Computed values

Zr2Sn intermetallic [I4/mcm, tetragonal], neutral Zr vacancy (V_Zr), supercell size: 24 atoms, chemical potential limit: Zr-rich; N12 (remark: doubtful: it includes the strain energy of another functional's geometry); formation energy: 3.87 eV
barium manganese platinum oxide BaMnPtO6 [P312, trigonal], neutral Ba vacancy (V_Ba), 54-atom supercell, referenced to the pure elements; r2SCAN meta-GGA; formation energy: 10.28 eV
VMnAl2 [P4/mmm], neutral Mn-on-V antisite, 32-atom cell, from the pure elements; DFT (PBEsol); formation energy: 0.25 eV
SrAg5Se4 [Immm], neutral Se vacancy (6-fold site), 30-atom cell, from the pure elements; DFT-LDA (remark: doubtful: it includes the strain energy of another functional's geometry); formation energy: 2.19 eV
chalcopyrite zinc germanium nitride, neutral O at an interstitial site (O_i), 32-atom supercell, referenced to the pure elements; r2SCAN meta-GGA (remark: doubtful: it includes the strain energy of another functional's geometry); formation energy: 1.96 eV
barium lanthanum sulfide BaLa5S8 [I-4, tetragonal], neutral Ba-on-La antisite (Ba_La) (site 1 of 2), 28-atom supercell, referenced to the pure elements; DFT (PBEsol); formation energy: 0.12 eV
K3CoN6O12 [Fm-3, cubic], neutral O vacancy (V_O), 44-atom supercell, referenced to the pure elements; BEEF-vdW (remark: doubtful: it includes the strain energy of another functional's geometry); formation energy: 1.84 eV
Nb14PtSn intermetallic [Cmmm, orthorhombic], neutral Pt-on-Nb antisite (Pt_Nb) (site 2 of 6), 32-atom supercell, referenced to the pure elements; HSE06 hybrid DFT (remark: doubtful: it includes the strain energy of another functional's geometry); formation energy: -1.60 eV
cobalt nickel silicide CoNi5Si6 [Pmm2, orthorhombic], neutral Ni-on-Co antisite (Ni_Co), 48-atom supercell, referenced to the pure elements; DFT (PBEsol); formation energy: 0.01 eV
platinum tin antimonide Pt2SnSb3 [Pm, monoclinic], neutral Pt vacancy (V_Pt) (next to 5 Sb and 1 Sn), 24-atom supercell, referenced to the pure elements; HSE06 hybrid DFT (remark: doubtful: it includes the strain energy of another functional's geometry); formation energy: 3.72 eV
VRuAg2 intermetallic [P4/nmm, tetragonal], neutral Ru-on-Ag antisite (Ru_Ag) (next to 8 Ag and 4 Ru), 32-atom supercell, referenced to the pure elements; DFT (PBEsol); formation energy: 1.20 eV
CaPd3Au intermetallic [Imma, orthorhombic], neutral Pd vacancy (V_Pd) (next to 2 Au, 1 Ca and 6 Pd), 30-atom supercell, referenced to the pure elements; DFT (PBEsol); formation energy: 0.99 eV
tin silicide Sn3Si7 [Imm2, orthorhombic], neutral Sn vacancy (V_Sn) (site 2 of 3), supercell size: 30 atoms, chemical potential limit: Sn-rich; HSE06 hybrid DFT (remark: doubtful: it includes the strain energy of another functional's geometry); formation energy: 1.34 eV
hexagonal perovskite Ba3LaRu2O9, neutral native Ru interstitial (Ru_i), 30-atom supercell, referenced to the pure elements; DFT (PBEsol); formation energy: 3.24 eV
Al5NAs4 [Cm], neutral Al vacancy (site 5 of 5), 50-atom cell, from the pure elements; MS1 (remark: doubtful: it includes the strain energy of another functional's geometry); formation energy: 2.79 eV
Mo6IrPt intermetallic [Pm-3, cubic], neutral Ir vacancy (V_Ir), 32-atom supercell, referenced to the pure elements; PET-OMat-S (machine-learned potential); formation energy: 3.38 eV
potassium sodium tin chloride KNaSn2Cl6 [R3, rhombohedral], neutral K-on-Sn antisite (K_Sn) (6-fold site), 30-atom supercell, referenced to the pure elements; PET-OMat-S+D3(BJ) (machine-learned potential); formation energy: -1.61 eV
CaAuBi intermetallic [R-3m, rhombohedral], neutral Au-on-Bi antisite (Au_Bi), 24-atom supercell, referenced to the pure elements; PET-OMAD-S (machine-learned potential); formation energy: 0.88 eV
WMo2VTe8 [P-6m2], neutral H interstitial, 36-atom cell, from the pure elements; r2SCAN+rVV10; formation energy: -0.10 eV
In3PAs2 [P2_1, monoclinic], neutral As vacancy (V_As) (site 1 of 2), 24-atom supercell, referenced to the pure elements; DFT (PBEsol); formation energy: 2.31 eV
Sn4S3Se2Te3 [P3m1], neutral S-on-Sn antisite (site 2 of 4), 36-atom cell, from the pure elements; r2SCAN+SOC (remark: doubtful: it includes the strain energy of another functional's geometry); formation energy: 1.43 eV
MnFe6Ga6 intermetallic [Immm, orthorhombic], neutral Ga vacancy (V_Ga) (10-fold site), 26-atom supercell, referenced to the pure elements; HSE06 hybrid DFT (remark: doubtful: it includes the strain energy of another functional's geometry); formation energy: 1.89 eV
Sc4Rh2PtGa intermetallic [R-3m, rhombohedral], neutral Sc vacancy (V_Sc) (14-fold site), 32-atom supercell, referenced to the pure elements; SG4 (remark: doubtful: it includes the strain energy of another functional's geometry); formation energy: 2.00 eV
Pd4AuZn5 intermetallic [P4/mmm, tetragonal], neutral Zn-on-Au antisite (Zn_Au), 40-atom supercell, referenced to the pure elements; MACE-MPA-0 (machine-learned potential); formation energy: 0.37 eV
In6AlAs4Sb3 [R3m], neutral As vacancy (site 1 of 4), 42-atom cell, from the pure elements; r2SCAN meta-GGA (remark: doubtful); formation energy: 2.56 eV
zinc aluminum selenide [P-42m, tetragonal], neutral native Al interstitial (Al_i), 56-atom supercell, referenced to the pure elements; DFT (PBEsol) (remark: doubtful); formation energy: 2.86 eV
Cd3Zn5Se8 [Pmm2], neutral Zn vacancy (site 5 of 5), 32-atom cell, from the pure elements; r2SCAN+D3(BJ) (remark: doubtful: it includes the strain energy of another functional's geometry); formation energy: 3.85 eV
BaAg2Al2 intermetallic [P4/nmm, tetragonal], neutral O at an interstitial site (O_i), 30-atom supercell, referenced to the pure elements; MACE-MPA-0 (machine-learned potential); formation energy: -4.03 eV
strontium nickel iridium oxide Sr3NiIrO6 [R-3c, rhombohedral], neutral native Ir interstitial (Ir_i), 44-atom supercell, referenced to the pure elements; DFT-LDA (remark: doubtful: it includes the strain energy of another functional's geometry); formation energy: 2.52 eV
In7P6Sb [P1, triclinic], neutral native Sb interstitial (Sb_i), 28-atom supercell, referenced to the pure elements; MACE-MPA-0 (machine-learned potential); formation energy: 2.79 eV
BaPt4Pd8 intermetallic [C2/m, monoclinic], neutral native Pt interstitial (Pt_i), 26-atom supercell, referenced to the pure elements; MACE-MPA-0 (machine-learned potential); formation energy: 1.95 eV
Au12Ag3Zn intermetallic [P4/mmm, tetragonal], neutral Ag vacancy (V_Ag) (site 1 of 2), 32-atom supercell, referenced to the pure elements; SevenNet-l3i5 (machine-learned potential); formation energy: 0.51 eV